Computed values

At the r2SCAN level, Ni2FeB (Pnma, orthorhombic) ((001)-plane biaxial strain: +1.5%, cell clamped out of plane) shows a density of states within about 0.4 eV of the Fermi energy of 0.597 states/eV per atom, a spin polarization near the Fermi level of -42.42 % and a maximum site-projected spin moment of 2.832 Bohr magnetons.